In2Mo5O10 (C2/m)
functional: r2SCAN
remark: the magnetic order is undecided
magnetization M: 0.00 μB/atom

tetragonal HfPt5In2 (I4/mmm, tetragonal)
functional: r2SCAN
ΔHf: -0.79 eV/atom